Computed values

Ti₂Sn₃S₅Se₅ (Cm, #8), (001) biaxial strain, ε = +1.5% by rev-vdW-DF2 => ΔE vs. the undeformed cell 3.871 meV atom⁻¹, mean biaxial stress (tension positive) 1.810 GPa
IrCo6Ni5 (Cmmm), +4.5% uniaxial strain along [001], other dimensions held by PET-OMat-S (machine-learned potential) => ΔE vs. the undeformed cell 18.77 meV atom⁻¹, axial stress under uniaxial loading (tensile positive) 11.72 GPa
NiAs-type MgTe (P63/mmc), +4.5% biaxial strain in the (0001) plane, other dimensions held by PET-OMAD-S (machine-learned potential) => ΔE vs. the undeformed cell 34.11 meV atom⁻¹, mean biaxial stress (tension positive) 4.281 GPa
Ge₂SeTe, nanosheet, in-plane εxx = εyy = +0.75% by PET-OMAD-S (machine-learned potential) => ΔE vs. the undeformed cell 0.789 meV atom⁻¹, average in-plane stress (tensile positive) 0.391 N/m
C4H4O2 (P21), +3% biaxial strain in the (001) plane, other dimensions held by rVV10 => ΔE vs. the undeformed cell 1.309 meV atom⁻¹, mean biaxial stress (tension positive) 0.636 GPa
MgSc2GeN4 (I-42m), -0.5% uniaxial strain along [100] by PBEsol => ΔE vs. the undeformed cell 0.090 meV atom⁻¹, axial stress under uniaxial loading (tensile positive) -0.396 GPa
Na₂BePbP₂ (P3m1, #156), (0001) biaxial strain, ε = -1% by PET-OMAD-S (machine-learned potential) => ΔE vs. the undeformed cell 1.654 meV atom⁻¹, mean biaxial stress (tension positive) -1.275 GPa
FeCo₃Ni₃ (P6₃/m, #176), (0001) biaxial strain, ε = -2.4% by MACE-MPA-0 (machine-learned potential) => ΔE vs. the undeformed cell 18.20 meV atom⁻¹, mean biaxial stress (tension positive) -11.72 GPa